r²SCAN gives Ni2TaGa (Fm-3m) a mass per unit volume of 11.77 g/cm3, an energy above the convex hull of competing phases of 37 meV/atom, a cohesive energy per atom of 5.39 eV atom⁻¹ and a density of states at the Fermi energy of 0.48 per eV per atom.